First-principles data

## KNO2(010) slab (P2_1/c), 9.5 Å thick
HSEsol results
electron affinity χ: 2.01 eV

## Sn3Ge2 (I-4m2)
DFT-r2SCAN results
a-axis length: 4.399 Å
unit cell dimension c: 31.10 Å

## rhombohedral Al4C3
DFT-HSE06 results
calculated largest Eg near the Fermi energy: 2.176 eV
calculated energy separation between the highest filled and lowest empty states: 2.176 eV
experiment: band gap = 3.0 eV (approximate value)

## MgPt5Pd2(100) slab (I4/mmm), 7.8 Å thick
DFT-r2SCAN results
surface energy γ: 1.98 J/m2

## PtNiCuAl3 (P3m1), neutral vacant Al site (next to 6 Al, 3 Cu, 2 Ni and 3 Pt), 36-atom supercell, referenced to the pure elements
DFT-r2SCAN results
remark: doubtful
defect formation enthalpy ΔHf: 1.08 eV

## B11 TiAg, Cu substitutional on Ag, substituted fraction x = 1/16
DFT-PBEsol results
electronic DOS in a window of about ±0.4 eV centered on the Fermi energy: 0.574 states/eV per atom

## LaRhCuZn(11-20) slab (R3m), 6.4 Å thick
r2SCAN+SOC results
E_vac − EF: 3.50 eV

## In2SiSTe2 (Fmm2)
DFT-r2SCAN results
calculated energy band gap: 0.00 eV

## VMoO5 (Cm), N substitutional on O (next to 1 Mo), substituted fraction x = 1/20
DFT-PBEsol results
electronic DOS in a window of about ±0.4 eV centered on the Fermi energy: 0.220 states/eV per atom

## LaRh2P2(100) slab (I4/mmm), 4.1 Å thick
DFT-PBEsol results
calculated energy band gap: 0.00 eV

## MnPd14Ga (P4/mmm), neutral vacant Pd site (site 5 of 5), 32-atom supercell, referenced to the pure elements
r2SCAN+rVV10 results
remark: doubtful: it includes the strain energy of another functional's geometry
defect formation enthalpy ΔHf: 1.49 eV

## SrCa3Ge2 (Pmc2_1)
N12 results
volume: 28.3 A^3/atom

## TaPt2S2Se4 (Cm), sheet, 2 layers
r2SCAN+rVV10 results
remark: doubtful
E_vac − EF: 4.93 eV

## hexagonal ZrO(10-11) slab (P-62m), 10.4 Å thick
DFT-PBEsol results
calculated energy band gap: 0.00 eV

## Rb2BaSn2Se4 (C2/m)
DFT-HSE06 results
calculated energy band gap: 1.16 eV

## La5Ag4 (C2/m)
PET-OMat-S (machine-learned potential) results
remark: without LO-TO splitting
highest optical phonon frequency at Γ: 129 1/cm

## CdAl4As2P2S (Pm)
MS0 results
me*: 0.34 m₀

## Na2ScCrO4 (P2/m)
DFT-PBEsol results
maximum site-projected spin moment: 2.525 μ_B

## PdTl2 (I4/mcm), (101) surface, 4.4 Å film
PBEsol+DMFT results
max. long-lived d moment (PM state): 0.016 μ_B
maximum instantaneous local moment of a d shell: 0.644 μ_B

## Ba3Cr2S6 (R-3c)
DD-RSH-CAM results
remark: not the ground state
calculated largest Eg near the Fermi energy: 2.376 eV
calculated energy separation between the highest filled and lowest empty states: 2.376 eV
maximum site-projected spin moment: 3.223 μ_B

## Mg3Cd3S2Te4 (P1), P substitutional on S (next to 2 Cd and 2 Mg), substituted fraction x = 1/6
TM results
remark: doubtful: it includes the strain energy of another functional's geometry
ΔE_sub: 2.52 eV

## AgCuAl2Te4 (I-42m)
DFT-r2SCAN results
formation energy per atom: -0.41 eV atom⁻¹

## Ti4Co (I4/m), (100) surface, 7.0 Å film
DFT-HSE06 results
calculated energy band gap: 0.00 eV

## CdZn3Se3Te (P3m1)
DFT-HSE06 results
formation energy per atom: -0.73 eV atom⁻¹

## MnFeAl (I4mm)
PET-OMat-S (machine-learned potential) results
remark: without LO-TO splitting
highest optical phonon frequency at Γ: 334 1/cm

## Ga5PSb4 (I-4), Sn substitutional on Ga (next to 4 Sb), substituted fraction x = 1/20
PBEsol+D3(BJ) results
remark: doubtful: it includes the strain energy of another functional's geometry
ΔE_sub: 0.80 eV

## SnGe2SiTe2S6 (P1)
MACE-MPA-0+D3(BJ) (machine-learned potential) results
volume: 26.4 A^3/atom

## ZrTi2V6Mn3 (Immm)
DFT-HSE06 results
electronic DOS in a window of about ±0.4 eV centered on the Fermi energy: 0.656 states/eV per atom
excess enthalpy over a mechanical mixture of Immm TiV2Mn and Immm ZrV2Mn: 3.322 meV/atom

## In2SeS (P6_3mc), neutral vacant In site (site 2 of 4), 48-atom supercell
r2SCAN+D3(BJ) results
calculated energy separation between the highest filled and lowest empty states: 0.000 eV

## Au3Cu13 (Amm2), neutral B interstitial, 32-atom cell
PBEsol+D3(BJ) results
electronic DOS in a window of about ±0.4 eV centered on the Fermi energy: 0.298 states/eV per atom

## Cu7Si (Fm-3m), Ge substituting for Si, 1 in 4
DFT-r2SCAN results
electronic DOS in a window of about ±0.4 eV centered on the Fermi energy: 0.264 states/eV per atom

## Pt2Ge (P31m), Na substituting for Ge (site 1 of 2), 1 in 9
DFT-r2SCAN results
a-axis length: 6.940 Å
unit cell dimension c: 3.397 Å
average distance from the impurity site to the 9 nearest atoms: 2.765 Å
per-atom volume change ΔV/V0: 1.700 %